DFT results

| Formula | Symmetry | System | Functional | Remark | Result |
|---|---|---|---|---|---|
| Cu$_3$ZrHf | Cmcm | - | r²SCAN+SOC | - | volume per atom 15.9 Å³/atom |
| Zn$_3$AuCa$_2$ | Cm | - | r2SCAN | - | density of electronic states g(E) within roughly 0.4 eV on either side of the Fermi level 0.516 states/eV per atom |
| MgTa2N4 | Cmcm | neutral N vacancy (next to 4 Ta), 42-atom cell, from the pure elements | HSE06 | doubtful: it includes the strain energy of another functional's geometry | formation energy E$_f$ 2.41 eV |
| Zn$_4$HgMgS$_6$ | P3m1 | Mg$_{Zn}^{×}$ (site 1 of 4), 36-atom simulation cell, with respect to the elemental phases | HSE06 | - | formation energy E$_f$ -1.21 eV |
| ScYSe$_2$ | R3m | V$_{Se}^{×}$ (site 2 of 2), 28-site supercell | HSE06 | - | density of electronic states g(E) within roughly 0.4 eV on either side of the Fermi level 0.334 states/eV per atom |
| Nb2RuSi2 | P4/mbm | (100) surface, 12.1 Å film | r2SCAN | - | surface energy 2.73 J/m^2 |
| MgTiPdIn | P4mm | - | PBEsol | - | density of electronic states g(E) within roughly 0.4 eV on either side of the Fermi level 0.793 states/eV per atom |
| SnIn$_3$ | Pm-3m | (111) face, slab thickness = 5.4 Å | r²SCAN+SOC | doubtful | WF 4.11 eV |